{"formula": "Ge3TeSe2", "sg": "P3m1", "xc": "r2SCAN+rVV10", "cell volume per atom [Å³/atom]": 24.2}